[RPBE] diffusion of the Si vacancy along the (114)[1-10] symmetric tilt grain boundary in C11b MoSi2 (remark: not checked against measurements): segregation energy of the defect from the MoSi2 lattice interior (negative = trapped at the boundary) = -1.91 eV
[PBEsol] diffusion of the pair of substitutional Mn and a vacancy on Si sites along the coincidence interface of tetragonal MoSi2(110) with Ti-terminated TiN(111), matched at 4:9 surface cells, rotated by 0.1°, TiN strained by 0.9% and 0.6% (remark: the same calculation in r2SCAN missed its lab check; an idealized interface): segregation energy of the defect from the MoSi2 lattice interior (negative = trapped at the boundary) = -1.55 eV